Computed values

| crystal | system | theory | result |
|---|---|---|---|
| ZrO$_{2}$ (polar orthorhombic Pca2₁) doped with Sc on 6.25% of the cation sublattice and charge-balanced by vacancies on 1.56% of O sites | (111) film at +1% biaxial strain, one quasi-random Zr30Sc2O63 cell | r2SCAN+rVV10 | mean q$_{B}$(Sc) 2.12 e; mean q$_{B}$(Zr) 2.69 e; mean q$_{B}$(O) -1.35 e |
| polar orthorhombic (Pca21) Hf0.5Zr0.5O2 with Sc on 6.25% of the cation sites and compensating vacancies on 1.56% of the O sites | (111) film at +1% biaxial strain, one quasi-random Hf15Zr15Sc2O63 cell | r2SCAN+rVV10 | mean q$_{B}$(Sc) 2.12 e; mean q$_{B}$(Hf) 2.73 e; mean q$_{B}$(Zr) 2.69 e; mean q$_{B}$(O) -1.36 e |